Calculated properties

SrInGa$_{3}$ (Cmcm, No. 63) by r²SCAN => density of states at the Fermi energy 0.29 per eV per atom
CsV2WO8 (P-3m1) by r2SCAN+U => density of states at the Fermi energy 0.11 per eV per atom